Simulation summary

At the rev-vdW-DF2 level, atomic N on the Sc-terminated ScSi(010) surface (axes c < a < b, 1.7 N atoms/nm², most stable site) (remark: run without spin, though it may be magnetic) shows a N height above the topmost atoms of the clean surface of 0.66 Å, a closest nitrogen–silicon contact distance of 1.97 Å, a closest nitrogen–scandium contact distance of 2.08 Å and a QTAIM charge of N of -1.85 e.